First-principles data

* BaSiO3 (space group P-1): r2SCAN meta-GGA calculated energy gap 4.92 eV
* hexagonal NbCu2 (space group P6/mmm, #191): r2SCAN meta-GGA mean atomic volume 13.5 Å³/atom
* orthorhombic Ra2GaSbS5 (space group Pnma, #62): r2SCAN+rVV10 ρ 5.22 g/cc, decomposition energy ΔEd (compound minus competing phases) -21 meV/atom, atomisation energy per atom 4.21 eV per atom
* orthorhombic Hf6NiAl2 (space group Ama2, #40): r2SCAN meta-GGA modulus of rigidity 74 GPa, modulus of elasticity 185 GPa
* MgGeAs2 (space group I-42d): r2SCAN meta-GGA mean atomic volume 24.6 Å³/atom
* Heusler Ni2TiIn, (311) slab, nonmagnetic calculation: r2SCAN meta-GGA surface energy σ 1.98 J/m²
* Na2NiSe2 (space group Cmc21): r2SCAN meta-GGA mean atomic volume 21.2 Å³/atom
* tetragonal Fe4Pt (space group I4/mmm, #139), (215) slab: r2SCAN meta-GGA surface energy σ 2.37 J/m²
* L12 Ni3Cu: the RPA on formation and cohesion (on r2SCAN's orbitals) RPA cohesive energy 4.01 eV per atom, formation energy in the random phase approximation -0.001 eV per atom
* tetragonal Nb21S8 (space group I4/m, #87): r2SCAN meta-GGA mean atomic volume 16.5 Å³/atom
* SrPaCl6 (space group R-3): the RPA on the spins' coupling (on r2SCAN+U's orbitals) (remark: too small to rank the orders) FM stabilisation energy in the random-phase approximation (RPA) 0.0 meV per magnetic atom
* trigonal Hf2TiN3 (space group P-3m1, #164), double counting: following, bands: r2scan, kelvin: 600: r2SCAN+DMFT at 600 K magnetic-ion contribution to the states at the poorer edge of the DMFT gap (0 if there is no gap or a wide band sets it) 0.00 %